Formula & Method & Remark & Log10 of the compensating charge per cm³ \\
\hline
SnO doped to 10^18.15 cm⁻³ with sodium, grown at 325 °C in 10^−2.5 bar of hydrogen with the anion chemical potential a fraction 1 of the way from the anion-poor to the anion-rich limit, and subsequently annealed at 275 °C & VASP (PBEsol with hybrid band edges) & hydrogen from H2 or its compound with the anion, whichever gives it the lower chemical potential; an upper limit & 12 \\
ZnO (dopant: Ag, doping density: 10^15/cm³, growth: 800 °C at anion share 1) & our DFT code (r2SCAN) & an upper limit & 12 \\